First-principles data

Compound  Space group  Case  Theory  Remark  Result
wurtzite AlN  P63mc, No. 186  N vacancy defect paired with an Al vacancy defect (v_N–v_Al), charge -1, spin 1/2, about Cs symmetry, nucleus: N with 4 Al at 1.85 to 1.91 Å, 1.85 Å from the atom with the most spin, mean of 2 alike, the lower in isotropic coupling's size of 2 such  PBEsol on HSE06 geometries  -  isotropic ¹⁴N hyperfine coupling a 4.63 MHz; axial ¹⁴N hyperfine coupling b (A∥ = a + 2b) 1.27 MHz; quadrupole coupling eQVzz/h of ¹⁴N 0.47 MHz; net spin on the atom (in its Voronoi cell) 0.025 electrons
beta-N4Si3  -  N vacancy defect paired with substitutional Al on the Si site (v_N–Al_Si), charge +1, spin 1/2, on the N site with 3 Si at a mean 1.73 Å, about Cs symmetry, nucleus: N with 3 Si at 1.69 to 1.76 Å, 1.69 Å from the atom with the most spin  r2SCAN on HSE06 geometries  this charge is never the stable one; in a test radical the isotropic part was over 25% off the all-electron value  isotropic ¹⁴N hyperfine coupling a 18.9 MHz; axial ¹⁴N hyperfine coupling b (A∥ = a + 2b) 3.33 MHz
sinoite (N2OSi2)  -  substitutional B on the Si site (B_Si), charge 0, spin 1/2, about C1 symmetry, nucleus: N with 1 B at 1.56 Å and 2 Si at 1.72 Å, 2.6 Å from the atom with the most spin  PBEsol on HSE06 geometries  -  isotropic ¹⁴N hyperfine coupling a 1.50 MHz; axial ¹⁴N hyperfine coupling b (A∥ = a + 2b) 4.86 MHz; quadrupole coupling eQVzz/h of ¹⁴N -1.50 MHz; net spin on the atom (in its Voronoi cell) 0.098 electrons
alpha-GaN  -  substitutional F on the N site (F_N), charge +1, spin 1/2, about Cs symmetry, nucleus: N with 4 Ga at 1.90 to 1.98 Å, 3.29 Å from the atom with the most spin  DD-PBE0 on HSE06 geometries  this charge is never the stable one  isotropic ¹⁴N hyperfine coupling a 5.49 MHz; axial ¹⁴N hyperfine coupling b (A∥ = a + 2b) 0.63 MHz; quadrupole coupling eQVzz/h of ¹⁴N 0.46 MHz; net spin on the atom (in its Voronoi cell) 0.016 electrons
alpha-quartz O2Si  -  substitutional N on the O site paired with substitutional Al on the Si site (N_O–Al_Si), charge +1, spin 1/2, about C1 symmetry, nucleus: N with 1 O at 1.34 Å, 1 Si at 1.82 Å and 1 Al at 1.92 Å, part of the defect and with the most spin  DD-PBE0 on HSE06 geometries  -  isotropic ¹⁴N hyperfine coupling a 44.2 MHz; axial ¹⁴N hyperfine coupling b (A∥ = a + 2b) 37.1 MHz; net spin on the atom (in its Voronoi cell) 0.701 electrons
h-BN  P63/mmc, No. 194  B vacancy defect (v_B), at the measured lattice, charge -1, spin 1, about D3h symmetry, nucleus: N with 2 B at 1.40 Å, with the most spin, mean of 3 alike  r2SCAN on HSE06 geometries  in a test radical the isotropic part was over 25% off the all-electron value  isotropic ¹⁴N hyperfine coupling a 60.2 MHz; axial ¹⁴N hyperfine coupling b (A∥ = a + 2b) 14.8 MHz
4H-CSi  P63mc, No. 186  interstitial N atom paired with substitutional F on the C site (N_i–F_C), 4H polytype, charge +1, spin 1/2, on the hexagonal site of C, about Cs symmetry, nucleus: N with 3 Si at 1.78 to 1.86 Å and 1 F at 1.96 Å, part of the defect and with the most spin  HSE06  a lower, rearranged state exists  isotropic ¹⁴N hyperfine coupling a 35.5 MHz; axial ¹⁴N hyperfine coupling b (A∥ = a + 2b) 37.7 MHz; quadrupole coupling eQVzz/h of ¹⁴N 2.61 MHz; field-gradient asymmetry η 0.09; net spin on the atom (in its Voronoi cell) 0.704 electrons; net s spin on the atom (in its PAW sphere) 0.022 electrons